BiSbV3 (R-3m, No. 166), +0.5% biaxial strain in the (0001) plane by DFT-r2SCAN -> density of states within about 0.2 eV of the Fermi level 0.985 states/eV per atom, energy relative to the unstrained cell 0.645 meV/atom, mean in-plane stress, positive in tension 1.065 GPa